DFT results

1. amorphous InGaZnO4 of low density (5.24 g/cm³), Ga atom (neighbours O at 1.84, 1.85 and 1.94 Å; H at 1.58 Å; nearest metal Ga at 3.02 Å; 1.58 Å from the defect) at an O vacancy holding one H (charge -1; as H on metal; the missing O was bonded to 2 Ga and 1 Zn; nearest metals Ga at 1.8 Å, Zn at 2.0 Å, Ga at 2.8 Å, Zn at 3.1 Å and Zn at 3.6 Å): r2SCAN meta-GGA (remark: not checked against measurements; a learned potential made the glass; it may ionize in a larger cell; metals trap two of the electrons, and in HSE06 such forms are almost never as stable as charge +1; without the cell's charged background, about 0.2 eV higher per unit of positive charge; with the core hole its sign may differ) Ga 1s binding energy shift in the initial-state approximation, relative to the Ga mean in the pristine film 0.35 eV, initial-state chemical shift of the Ga 1s XPS binding energy from the same atom's defect-free value 0.29 eV